First-principles data

* In0.25Ga0.75As0.6875Sb0.3125/AlSb0.5As0.5, (001) orientation, at the in-plane lattice constant of InP: HSE06+SOC electron barrier from the first layer into the second 0.637 eV, hole barrier from the first layer into the second 0.380 eV, calculated first layer's gap 0.550 eV, calculated second layer's gap 1.57 eV